Calculations on an O atom (bonded to 2 In and 2 Zn; 3.65 Å from the defect) at interstitial H (charge +1; as a hydroxyl; nearest metals Zn at 2.5 Å, In at 2.6 Å, Ga at 2.9 Å, Zn at 2.9 Å and Zn at 3.1 Å) in amorphous InGaZnO4 generated with a cooling rate of 3 K/ps with r2SCAN (remark: such values missed their lab check; a learned potential made the glass; includes a lasting rearrangement of the glass; the sign means little, as η is near 1) yield a ¹⁷O quadrupole coupling constant (C_Q) of -2.48 MHz and a quadrupolar asymmetry parameter ηQ of 0.99. With r2SCAN, we obtain for an O atom (bonded to 3 In and 1 Ga at 1.93 to 2.43 Å) in amorphous In-Ga oxide (In:Ga = 1:1) (defect-free, quenched sample 2) (remark: such values missed their lab check; a learned potential made the glass) a ¹⁷O quadrupole coupling constant (C_Q) of -4.14 MHz and a quadrupolar asymmetry parameter ηQ of 0.41.